First-principles data

Compound & Space group & Functional & r²SCAN energy gap without spin-orbit interaction [eV] & observed \\
\hline
Rb2(NH3)2C2 & C2/m, monoclinic & r²SCAN & 4.26 & - \\
NaSbO2F2 & P21/c, monoclinic & r²SCAN & 3.40 & - \\
SnTl2K2O6 & C2/m, monoclinic & r²SCAN & 1.61 & - \\
C12H10BiI3N2 & P-1, triclinic & r²SCAN & 2.13 & - \\
ReK2Rb2CsO6 & C2/m, monoclinic & r²SCAN & 2.70 & - \\
SnPdS & Pca21, orthorhombic & r²SCAN & 0.18 & - \\
Sr2AlSbSe5 & Cmc21 & r²SCAN & 1.63 & - \\
Ca3CoC3N3 & P63/m, hexagonal & r²SCAN & 1.19 & - \\
La2AlN3 & C2/c & r²SCAN & 2.05 & - \\
Ca3Li4Ge2N6 & C2/m, monoclinic & r²SCAN & 3.04 & - \\
C11H6F5NO2 & P-1, triclinic & r²SCAN & 2.87 & - \\
C10H20N4O4S & P-1, triclinic & r²SCAN & 3.76 & - \\
SnBa3S4 & Pmm2, orthorhombic & r²SCAN & 1.01 & - \\
BaGeTeO6 & P312 & r²SCAN & 3.93 & - \\
IrSnK3Cl8 & Pmn21, orthorhombic & r²SCAN & 2.01 & - \\
C16H18BrNO2 & P21 & r²SCAN & 4.28 & - \\
CaNa4H6 & Cmcm, orthorhombic & r²SCAN & 3.54 & - \\
CsSr2AtO6 & R3 & r²SCAN & 1.73 & - \\
C18H12 & P21/c, monoclinic & r²SCAN & 1.59 & - \\
La5C2Cl9 & P-1, triclinic & r²SCAN & 1.85 & - \\
TaLiO3 & Pnma, orthorhombic & r²SCAN & 3.75 & TaLiO3 (R3c): band gap 4.7 eV \\
C16H8F3NS3 & P-1, triclinic & r²SCAN & 1.75 & - \\
C11H15LaO10 & P-1, triclinic & r²SCAN & 3.20 & - \\
BiHgBaK & F-43m, cubic & r²SCAN & 0.93 & - \\